When a surface Pd atom (bonded to 9 Pd, and to Co of the adsorbate; 0.1 Å above the adsorbate-free surface's top heavy atom; one of 2 alike) beside the adsorbed product of the step CoCp(CO)2 → Co(C5H5)(CO)* + CO* on pristine palladium (111) substrate (coverage 0.95 per nm²) is calculated with r2SCAN+rVV10 (remark: may be in another magnetic state; the product may have lower forms), the shortest Pd–Pd bond is 2.70 Å, the max. Pd-Pd bond distance is 2.81 Å and the distance from surface Pd to the bonded Co atom of the adsorbate is 2.56 Å.